DFT results

With SevenNet-l3i5 (machine-learned potential), we obtain for LuAuO<sub>2</sub> in R-3m a lowest optical phonon frequency at Γ (imaginary shown as negative) of 77.89 cm-1.
Calculations on WRhNiAg in P4mm with PET-OMat-S (machine-learned potential) yield a lowest optical phonon frequency at Γ (imaginary shown as negative) of 93.59 cm-1.
With GFN1-xTB (tight binding), we obtain for GaB<sub>3</sub>N<sub>3</sub>P in Amm2 (remark: doubtful: it relaxed to a cell whose proportions differ from the given one's by over 8%) a lowest optical phonon frequency at Γ (imaginary shown as negative) of -58.08 cm-1.
Calculations on La3Pb7 in Cmmm with PET-OMat-S (machine-learned potential) yield a lowest optical phonon frequency at Γ (imaginary shown as negative) of 30.60 cm-1.
Calculations on Hf2TaTiCr8 in P-4m2 with PBEsol yield a lowest optical phonon frequency at Γ (imaginary shown as negative) of 120.4 cm-1.
With PET-OMat-S (machine-learned potential), we obtain for Ir<sub>3</sub>Ni<sub>4</sub> in C2/m a lowest optical phonon frequency at Γ (imaginary shown as negative) of 113.1 cm-1.
Calculations on Ti<sub>5</sub>WRu<sub>4</sub> in P4/mmm with PBEsol yield a lowest optical phonon frequency at Γ (imaginary shown as negative) of 63.57 cm-1.
With SevenNet-0 (machine-learned potential), we obtain for CuBiTe2 in I-42d a lowest optical phonon frequency at Γ (imaginary shown as negative) of 19.24 cm-1.